First-principles data

EAM (force field) gives Co<sub>4</sub>Pt<sub>6</sub>Ni<sub>2</sub>Cu<sub>3</sub>Au in No. 1 a transverse speed of sound in a polycrystal of 1.849 km/s and an elastic Debye temperature of 266.4 K.

hybrid DFT (HSE06) gives HfTiZrNi4Si4 in Imm2 a transverse speed of sound in a polycrystal of 4.012 km/s and an elastic Debye temperature of 555.8 K.

rigid-ion Morse (force field) gives ordered Mg<sub>0.5</sub>Zn<sub>0.5</sub>Al<sub>2</sub>O<sub>4</sub> in No. 38 a transverse speed of sound in a polycrystal of 4.902 km/s and an elastic Debye temperature of 799.7 K.

PET-OMAD-S+D3(BJ) (machine-learned potential) predicts that Al<sub>2</sub>InSb<sub>3</sub> in No. 36 has a transverse speed of sound in a polycrystal of 2.159 km/s and an elastic Debye temperature of 232.0 K.

PET-OMat-S (machine-learned potential) predicts that La3PuBr12 in P-6 has a transverse speed of sound in a polycrystal of 1.583 km/s and an elastic Debye temperature of 165.7 K.

PET-OMAD-S (machine-learned potential) predicts that CdAl<sub>4</sub>As<sub>2</sub>P<sub>2</sub>S in No. 6 has a transverse speed of sound in a polycrystal of 3.126 km/s and an elastic Debye temperature of 370.2 K.

DFT (r2SCAN) predicts that CaAgCu<sub>3</sub>Ni in No. 8 has a transverse speed of sound in a polycrystal of 2.513 km/s and an elastic Debye temperature of 342.4 K.

DFT (PBEsol) gives Sc<sub>5</sub>GaN<sub>6</sub> in No. 12 a transverse speed of sound in a polycrystal of 5.476 km/s and an elastic Debye temperature of 814.2 K.

MACE-MPA-0 (machine-learned potential) predicts that ordered Hf<sub>0.75</sub>Ti<sub>0.25</sub>NiSi in No. 215 has a transverse speed of sound in a polycrystal of 3.039 km/s and an elastic Debye temperature of 404.2 K.

DFT (r2SCAN) gives Ta2VN3 in R32 a transverse speed of sound in a polycrystal of 4.480 km/s and an elastic Debye temperature of 682.5 K.

N12 predicts that Ba<sub>3</sub>SrO<sub>3</sub> in No. 160 has a transverse speed of sound in a polycrystal of 1.606 km/s and an elastic Debye temperature of 173.7 K.

PET-OMat-S (machine-learned potential) gives RuCo<sub>4</sub>Al<sub>2</sub>Si<sub>3</sub> in No. 38 a transverse speed of sound in a polycrystal of 3.281 km/s and an elastic Debye temperature of 486.2 K.

MACE-MPA-0 (machine-learned potential) gives Eu<sub>2</sub>IrPt<sub>3</sub> in No. 166 a transverse speed of sound in a polycrystal of 1.890 km/s and an elastic Debye temperature of 234.4 K.

MACE-MPA-0 (machine-learned potential) predicts that W<sub>2</sub>Ru<sub>2</sub>CuNi<sub>3</sub> in No. 69 has a transverse speed of sound in a polycrystal of 2.865 km/s and an elastic Debye temperature of 407.2 K.

SevenNet-0 (machine-learned potential) predicts that ordered BaCuCrTe<sub>0.5</sub>S<sub>2.5</sub> in No. 6 has a transverse speed of sound in a polycrystal of 2.124 km/s and an elastic Debye temperature of 251.1 K.

EAM (force field) gives Pd<sub>2</sub>PtNi<sub>5</sub> in No. 65 a transverse speed of sound in a polycrystal of 2.188 km/s and an elastic Debye temperature of 317.2 K.

PET-MAD-S 1.6 (machine-learned potential) predicts that Ba<sub>4</sub>IrRh<sub>3</sub>Sb<sub>4</sub>F<sub>4</sub> in No. 121 has a transverse speed of sound in a polycrystal of 1.678 km/s and an elastic Debye temperature of 197.5 K.

MACE-MPA-0 (machine-learned potential) predicts that MgHg<sub>2</sub>Hf<sub>3</sub>Ti<sub>3</sub>Ag<sub>3</sub> in No. 35 has a transverse speed of sound in a polycrystal of 1.866 km/s and an elastic Debye temperature of 230.7 K.

PET-MAD-S 1.6 (machine-learned potential) predicts that Zr<sub>3</sub>MoW in No. 63 has a transverse speed of sound in a polycrystal of 1.269 km/s and an elastic Debye temperature of 158.3 K.

SevenNet-l3i5 (machine-learned potential) predicts that Ta3V3Si2Ge in P-6 has a transverse speed of sound in a polycrystal of 2.656 km/s and an elastic Debye temperature of 360.4 K.

PET-OMat-S (machine-learned potential) gives Lu4PdAuCu2 in Pm a transverse speed of sound in a polycrystal of 1.635 km/s and an elastic Debye temperature of 198.3 K.

Stillinger-Weber (force field) gives Hg<sub>4</sub>Zn<sub>2</sub>Se<sub>3</sub>Te<sub>2</sub>S in No. 8 a transverse speed of sound in a polycrystal of 1.601 km/s and an elastic Debye temperature of 177.9 K.

DFT (PBEsol) gives RhCu<sub>4</sub>Ag<sub>4</sub> in No. 139 a transverse speed of sound in a polycrystal of 2.091 km/s and an elastic Debye temperature of 290.9 K.

rigid-ion Morse (force field) predicts that SnTiGe₂O₈ in #71 has a transverse speed of sound in a polycrystal of 4.861 km/s and an elastic Debye temperature of 739.8 K.